First-principles data

## CuAl2 (No. 140), interstitial helium atom (He_{i}), lowest-energy site, He coordinated by 2 Al, host Al pushed off lattice sites
r2SCAN results
smallest ħω of the three localized He modes in a rigid host lattice: 44 meV
He LVM energy (middle of 3 modes, fixed host): 49 meV
highest vibrational mode energy ħω of He (host atoms fixed): 53 meV